cation-codoped polar orthorhombic HfO2 containing Al (6.25% of cation sites) and Ta (6.25% of cation sites), 0 GPa, one Hf28Al2Ta2O64 quasirandom supercell, spatially uniform +P to −P switching, tetragonal pathway
functional: DFT-r2SCAN
remark: the same calculation in r2SCAN+rVV10 missed its lab check; the tetragonal structure is distorted; real films switch at far lower fields
intrinsic switching field from the maximum slope of the energy path, forward: 10.0 MV/cm
intrinsic switching field from the maximum slope of the energy path, backward: 12.2 MV/cm

Ce-doped polar orthorhombic (Pca2_1) ZrO2 with Ce on 12.5% of cation sites, the dopants filling adjacent cation planes normal to the polar phase's c axis in turn, unclamped Zr28Ce4O64 supercell, homogeneous polarization inversion via centrosymmetric Pbcm, O shifting across the cation planes
functional: DFT-PBEsol
remark: the same calculation in r2SCAN+rVV10 missed its lab check; real films switch at far lower fields
intrinsic switching field from the maximum slope of the energy path, forward: 13.5 MV/cm
intrinsic switching field from the maximum slope of the energy path, backward: 13.5 MV/cm

aluminum-doped Hf0.5Zr0.5O2 in the polar Pca2_1 phase, Al on 6.25% of cation sites with compensating V_O on 1.56% of O sites, uniform switching through the tetragonal structure, (111) film, ε_biax = -1%, one quasirandom Hf15Zr15Al2O63 cell
functional: DFT-PBEsol
remark: the same calculation in r2SCAN+rVV10 missed its lab check; the tetragonal structure is distorted; real films switch at far lower fields
intrinsic switching field from the maximum slope of the energy path, forward: 11.8 MV/cm
intrinsic switching field from the maximum slope of the energy path, backward: 4.6 MV/cm

calcium-doped Hf0.5Zr0.5O2 in the polar Pca2_1 phase, Ca on 3.12% of cation sites with compensating V_O on 1.56% of O sites, film orientation (001), biaxial strain -2%, one Zr16Hf15CaO63 SQS, switching path: uniform, via Pbcm, oxygen through the cation planes
functional: r²SCAN+rVV10
remark: this method missed its lab check; real films switch at far lower fields
intrinsic switching field from the maximum slope of the energy path, forward: 19.0 MV/cm
intrinsic switching field from the maximum slope of the energy path, backward: 19.7 MV/cm

wurtzite AlN co-doped with Mg (25% of cation sites) and Ta (12.5% of cation sites), +1% biaxially strained (0001) film, disorder represented by a single Al30Mg12Ta6N48 SQS, concerted polarization flip through the flat-layered hexagonal structure
functional: DFT (LDA)
remark: the same calculation in r2SCAN+rVV10 missed its lab check; real films switch at far lower fields
intrinsic switching field from the maximum slope of the energy path, forward: 13.4 MV/cm
intrinsic switching field from the maximum slope of the energy path, backward: 12.3 MV/cm

La–Ti co-doped polar o-phase ZrO2 (Pca2_1) with La on 6.25% and Ti on 3.12% of cation sites, compensated by vacancies on 1.56% of O sites, σ = 0, one Zr29La2TiO63 SQS supercell, coherent polarization reversal with polar/spacer layer exchange
functional: r²SCAN+rVV10
remark: this method missed its lab check; real films switch at far lower fields
intrinsic switching field from the maximum slope of the energy path, forward: 7.1 MV/cm
intrinsic switching field from the maximum slope of the energy path, backward: 7.3 MV/cm

HfO2 (Pca2₁) doped with Te at 6.25% of the cation sublattice, fully relaxed, one Hf30Te2O64 SQS, uniform shift-across (SA) switching path through Pbcm, O passing through the cation planes
functional: DFT (LDA)
remark: the same calculation in r2SCAN+rVV10 missed its lab check; real films switch at far lower fields
intrinsic switching field from the maximum slope of the energy path, forward: 19.4 MV/cm
intrinsic switching field from the maximum slope of the energy path, backward: 19.4 MV/cm

polar orthorhombic (Pca21) ZrO2 with Ta on 3.12% of the cation sites and N on 1.56% of the anion sites, stress-free, one quasi-random Zr31TaO63N cell, uniform polarization reversal through the tetragonal structure
functional: DFT (LDA)
remark: the same calculation in r2SCAN+rVV10 missed its lab check; real films switch at far lower fields
intrinsic switching field from the maximum slope of the energy path, forward: 11.0 MV/cm
intrinsic switching field from the maximum slope of the energy path, backward: 11.2 MV/cm